DFT results

| Crystal | System | Theory | Electron work function [eV] |
|---|---|---|---|
| NiCaSi$_2$ | (11$\bar{2}$0) surface slab, about 8 Å thick (on the ordered crystal's own axes), with Ba for the outermost Ca | DFT (r2SCAN) | 2.6 |